First-principles data

Formula  System  Method  Remark  Initial-state O 1s binding-energy shift (relative to its element's mean in the defect-free film) [eV]  Initial-state O 1s binding-energy shift (relative to the same atom without the defect) [eV]
amorphous-phase InGaZnO₄  O atom (of a hydroxyl; neighbours Ga at 1.86 Å (which has 4 O), Ga at 1.91 Å (4 O); H at 1.046 Å; 1.05 Å from the defect) at an O vacancy holding two H (charge +2; as one H on metal and a hydroxyl; the missing O was bonded to 1 In, 1 Ga and 1 Zn; nearest metals Zn at 1.9 Å, Ga at 2.0 Å, In at 2.5 Å, Ga at 2.7 Å and Ga at 3.1 Å)  r2SCAN  not checked against measurements; a learned potential made the glass; without the cell's charged background, about 0.2 eV higher per unit of positive charge; with the core hole its sign may differ  1.31  1.03